DFT results

## Nb3GaSi (Cmmm)
DFT-r2SCAN results
Si 3p orbital occupancy per atom: 2.7
DOS-weighted average of E − E_F over occupied Si 3p states: -4.00 eV

## titanium gallium silicide Ti5GaSi2 (I4/mcm, #140)
DFT-r2SCAN results
Ti 3d orbital occupancy per atom: 2.9
DOS-weighted average of E − E_F over occupied Ti 3d states: -1.35 eV
Ga 4s orbital occupancy per atom: 1.2
DOS-weighted average of E − E_F over occupied Ga 4s states: -6.66 eV
Ga 4p orbital occupancy per atom: 2.7
DOS-weighted average of E − E_F over occupied Ga 4p states: -2.09 eV

## TlBa2(OH)7 (C2/c, #15)
DFT-r2SCAN results
O 2p orbital occupancy per atom: 5.1
centre of gravity of the occupied O 2p states with respect to the top of the valence band: -2.07 eV
H 1s orbital occupancy per atom: 0.3
centre of gravity of the occupied H 1s states with respect to the top of the valence band: -4.77 eV

## BaCrWO6 (C2)
r²SCAN+U results
Ba 5p orbital occupancy per atom: 5.9
centre of gravity of the occupied Ba 5p states with respect to the top of the valence band: -10.79 eV
Cr 3d orbital occupancy per atom: 3.9
centre of gravity of the occupied Cr 3d states with respect to the top of the valence band: -3.00 eV
W 5d orbital occupancy per atom: 2.9
centre of gravity of the occupied W 5d states with respect to the top of the valence band: -4.84 eV

## tantalum selenide Ta5Se2 (I4/mmm, #139)
r²SCAN+rVV10 results
Ta 5d orbital occupancy per atom: 4.0
DOS-weighted average of E − E_F over occupied Ta 5d states: -2.35 eV
Se 4p orbital occupancy per atom: 4.4
DOS-weighted average of E − E_F over occupied Se 4p states: -5.00 eV

## intermetallic Co2Ni5Pt2 (C2/m, #12)
DFT-r2SCAN results
Co 3d orbital occupancy per atom: 7.7
DOS-weighted average of E − E_F over occupied Co 3d states: -2.87 eV
Ni 3d orbital occupancy per atom: 8.8
DOS-weighted average of E − E_F over occupied Ni 3d states: -2.27 eV
Pt 5d orbital occupancy per atom: 9.0
DOS-weighted average of E − E_F over occupied Pt 5d states: -4.05 eV

## strontium tin phosphide Sr14Sn3P12 (R3, #146)
r²SCAN+rVV10 results
Sn 5s orbital occupancy per atom: 1.4
centre of gravity of the occupied Sn 5s states with respect to the top of the valence band: -7.56 eV
Sn 5p orbital occupancy per atom: 2.5
P 3p orbital occupancy per atom: 4.7
centre of gravity of the occupied P 3p states with respect to the top of the valence band: -1.48 eV

## C12H8Cl2N2 (P2_1/c, #14)
r²SCAN+rVV10 results
Cl 3p orbital occupancy per atom: 5.1
centre of gravity of the occupied Cl 3p states with respect to the top of the valence band: -3.35 eV

## intermetallic Y4ZrIn5 (P4/mmm, #123)
DFT-r2SCAN results
In 5p orbital occupancy per atom: 2.2
DOS-weighted average of E − E_F over occupied In 5p states: -2.29 eV

## C31H32BrN3O3 (P1, #1)
r²SCAN+rVV10 results
N 2p orbital occupancy per atom: 3.5
centre of gravity of the occupied N 2p states with respect to the top of the valence band: -4.03 eV
Br 4p orbital occupancy per atom: 5.0
centre of gravity of the occupied Br 4p states with respect to the top of the valence band: -2.48 eV

## scandium iridium silicide Sc3Ir4Si4 (Immm, #71)
DFT-r2SCAN results
Sc 3d orbital occupancy per atom: 1.9
DOS-weighted average of E − E_F over occupied Sc 3d states: -2.43 eV
Ir 5d orbital occupancy per atom: 8.1
DOS-weighted average of E − E_F over occupied Ir 5d states: -3.39 eV
Si 3p orbital occupancy per atom: 3.0
DOS-weighted average of E − E_F over occupied Si 3p states: -4.05 eV

## francium radium niobium oxide FrRa2Nb3O10 (P4/mmm, #123)
DFT-r2SCAN results
Nb 4d orbital occupancy per atom: 2.6
centre of gravity of the occupied Nb 4d states with respect to the top of the valence band: -3.46 eV
O 2p orbital occupancy per atom: 5.0
centre of gravity of the occupied O 2p states with respect to the top of the valence band: -2.13 eV

## RbCr(SeO4)2 (P-3, #147)
DFT-r2SCAN results
O 2p orbital occupancy per atom: 4.9
centre of gravity of the occupied O 2p states with respect to the top of the valence band: -3.37 eV

## praseodymium rhodium boride PrRh3B2 (P6/mmm, #191)
DFT-r2SCAN results
Pr 5d orbital occupancy per atom: 2.1
DOS-weighted average of E − E_F over occupied Pr 5d states: -3.03 eV
Rh 4d orbital occupancy per atom: 8.2
DOS-weighted average of E − E_F over occupied Rh 4d states: -3.23 eV
B 2p orbital occupancy per atom: 2.3
DOS-weighted average of E − E_F over occupied B 2p states: -4.18 eV

## europium palladium silicide EuPdSi (P2_13, #198)
DFT-r2SCAN results
Si 3p orbital occupancy per atom: 2.8
DOS-weighted average of E − E_F over occupied Si 3p states: -2.72 eV

## intermetallic Sc3Mg5 (Im-3m, #229)
DFT-r2SCAN results
Sc 3d orbital occupancy per atom: 2.1
DOS-weighted average of E − E_F over occupied Sc 3d states: -1.00 eV

## yttrium ruthenium germanide Y3Ru2Ge4 (C2/m, #12)
DFT-r2SCAN results
Ge 4p orbital occupancy per atom: 2.8
DOS-weighted average of E − E_F over occupied Ge 4p states: -3.11 eV

## intermetallic La2ZnAl7 (P4mm, #99)
DFT-r2SCAN results
Al 3p orbital occupancy per atom: 2.2
DOS-weighted average of E − E_F over occupied Al 3p states: -3.43 eV

## intermetallic Y6Pt5Cu (Immm, #71)
DFT-r2SCAN results
Y 4d orbital occupancy per atom: 2.1
DOS-weighted average of E − E_F over occupied Y 4d states: -2.89 eV
Pt 5d orbital occupancy per atom: 9.0
DOS-weighted average of E − E_F over occupied Pt 5d states: -3.53 eV
Cu 3d orbital occupancy per atom: 9.7
DOS-weighted average of E − E_F over occupied Cu 3d states: -3.05 eV

## lithium yttrium indium bromide Li2YInBr6 (R3, #146)
r²SCAN+rVV10 results
Y 4d orbital occupancy per atom: 1.6
In 5s orbital occupancy per atom: 1.9
centre of gravity of the occupied In 5s states with respect to the top of the valence band: -2.14 eV
In 5p orbital occupancy per atom: 0.8
Br 4p orbital occupancy per atom: 5.5
centre of gravity of the occupied Br 4p states with respect to the top of the valence band: -2.52 eV

## lanthanum manganese antimonide LaMnSb3 (Pbcm, #57)
r²SCAN+rVV10 results
Sb 5s orbital occupancy per atom: 1.7
DOS-weighted average of E − E_F over occupied Sb 5s states: -9.42 eV
Sb 5p orbital occupancy per atom: 3.5
DOS-weighted average of E − E_F over occupied Sb 5p states: -2.87 eV

## RbGe2SiP3 (Pmc2_1, #26)
r²SCAN+rVV10 results
Rb 4p orbital occupancy per atom: 6.0
centre of gravity of the occupied Rb 4p states with respect to the top of the valence band: -11.58 eV
Ge 4s orbital occupancy per atom: 1.4
centre of gravity of the occupied Ge 4s states with respect to the top of the valence band: -8.17 eV
Ge 4p orbital occupancy per atom: 2.5
Si 3p orbital occupancy per atom: 2.5

## dysprosium nickel boride DyNi2B2 (C2/c, #15)
DFT-r2SCAN results
Dy 5d orbital occupancy per atom: 2.1
DOS-weighted average of E − E_F over occupied Dy 5d states: -3.18 eV
Ni 3d orbital occupancy per atom: 8.7
DOS-weighted average of E − E_F over occupied Ni 3d states: -2.74 eV
B 2p orbital occupancy per atom: 2.7
DOS-weighted average of E − E_F over occupied B 2p states: -4.14 eV

## C16H13NO2 (P-1, #2)
r²SCAN+rVV10 results
N 2p orbital occupancy per atom: 3.4
centre of gravity of the occupied N 2p states with respect to the top of the valence band: -4.72 eV

## Mg6Au5 (Immm)
DFT-r2SCAN results
Au 5d orbital occupancy per atom: 9.8
DOS-weighted average of E − E_F over occupied Au 5d states: -5.09 eV

## intermetallic La2Cu4GaAl3 (P-4m2, #115)
DFT-r2SCAN results
La 5d orbital occupancy per atom: 2.3
DOS-weighted average of E − E_F over occupied La 5d states: -2.12 eV
La 4f orbital occupancy per atom: 0.1
DOS-weighted average of E − E_F over occupied La 4f states: -1.69 eV
Cu 3d orbital occupancy per atom: 9.7
DOS-weighted average of E − E_F over occupied Cu 3d states: -3.29 eV

## HfNb2Re3 (P4/mmm)
DFT-r2SCAN results
Hf 5d orbital occupancy per atom: 3.1
DOS-weighted average of E − E_F over occupied Hf 5d states: -2.42 eV
Nb 4d orbital occupancy per atom: 4.2
DOS-weighted average of E − E_F over occupied Nb 4d states: -2.83 eV
Re 5d orbital occupancy per atom: 6.0
DOS-weighted average of E − E_F over occupied Re 5d states: -2.43 eV

## SiO2 (Pna21)
DFT-r2SCAN results
Si 3p orbital occupancy per atom: 0.9
centre of gravity of the occupied Si 3p states with respect to the top of the valence band: -4.51 eV
O 2p orbital occupancy per atom: 5.2
centre of gravity of the occupied O 2p states with respect to the top of the valence band: -2.62 eV

## KMnHP3O10 (C2/c, #15)
r²SCAN+U results
K 3p orbital occupancy per atom: 6.0
centre of gravity of the occupied K 3p states with respect to the top of the valence band: -12.01 eV
Mn 3d orbital occupancy per atom: 4.8
centre of gravity of the occupied Mn 3d states with respect to the top of the valence band: -3.73 eV
H 1s orbital occupancy per atom: 0.4
centre of gravity of the occupied H 1s states with respect to the top of the valence band: -8.40 eV

## cesium cerium protactinium selenide Cs2CePa2Se6 (C2/m, #12)
r²SCAN+rVV10 results
Cs 5p orbital occupancy per atom: 6.0
DOS-weighted average of E − E_F over occupied Cs 5p states: -10.22 eV
Ce 5d orbital occupancy per atom: 1.7
Ce 4f orbital occupancy per atom: 1.2
DOS-weighted average of E − E_F over occupied Ce 4f states: -0.98 eV
Pa 6d orbital occupancy per atom: 2.3

## yttrium aluminum germanide Y3Al2Ge2 (Immm, #71)
DFT-r2SCAN results
Ge 4p orbital occupancy per atom: 3.1
DOS-weighted average of E − E_F over occupied Ge 4p states: -2.68 eV

## C14H9IN4O2 (P2_1, #4)
r²SCAN+rVV10 results
C 2p orbital occupancy per atom: 2.8
centre of gravity of the occupied C 2p states with respect to the top of the valence band: -5.15 eV
H 1s orbital occupancy per atom: 0.7
centre of gravity of the occupied H 1s states with respect to the top of the valence band: -6.23 eV
O 2p orbital occupancy per atom: 4.3
centre of gravity of the occupied O 2p states with respect to the top of the valence band: -4.25 eV